Calculated properties

Q: What does r2SCAN meta-GGA give for trigonal Cu3Pt2Sc4 in P-3m1?
A: The field gradient Vzz (Pt) is -4.52 ×10²¹ V/m² and the field gradient's asymmetry (Pt) is 0.00.